[hybrid DFT (HSE06)] monoclinic yttrium niobate, (010) biaxial strain, ε = -2.25%: longest Nb–X distance (X = first-shell neighbor) = 1.904 Å, perpendicular strain ε⊥ along the (010) normal = 1.730 %
[MACE-MPA-0 (machine-learned potential)] Li₂YSbS₄ in I4̄m2, No. 119: formation energy per atom = -1.25 eV per atom
[optPBE-vdW] VSn4 in I-42m (remark: doubtful: it includes the strain energy of another functional's geometry): formation energy per atom = 0.09 eV per atom
[PET-MAD-S 1.6 (machine-learned potential)] TiNb₂Mo₃ in Cmmm, No. 65: formation energy per atom = -0.09 eV per atom
[DFT (PBEsol)] InGaAl₄Bi₄P₂ in Cm, No. 8: K0 = 50 GPa
[HISS] MoW₃S₇Te in P3m1, No. 156: theoretical minimum direct band gap = 1.254 eV
[DFT (PBEsol)] Sc2Ga4AlInO12 in C2, +2% uniaxial strain along [100] (remark: doubtful): direction-averaged hole mass mh (harmonic mean) = 2.331 m₀
[DFT (PBEsol)] CaV2O4 in Cmcm (remark: not the ground state; doubtful): formation energy per atom = -2.57 eV per atom
[G0W0+BSE] C₄H₉NO₂S in P1̄, No. 2: binding energy of the lowest zero-momentum exciton = 2.664 eV, energy of the first bright exciton = 6.339 eV, refractive index n at 589 nm with electron-hole interaction = 1.661
[DFT (PBEsol)] NbIrCo₆ in P4/mmm, No. 123 (remark: doubtful): E_MAE (easy axis > 0) = 0.044 meV atom⁻¹, magnetocrystalline anisotropy energy per unit volume (positive values favor an easy axis) = 0.616 MJ/m³
[B3LYP] SrS3 in Aea2, -2.4% biaxial strain in the (001) plane: theoretical band gap = 2.66 eV
[r2SCAN+rVV10] C5FeO5 in C2/c, at 3 GPa: theoretical band gap = 3.69 eV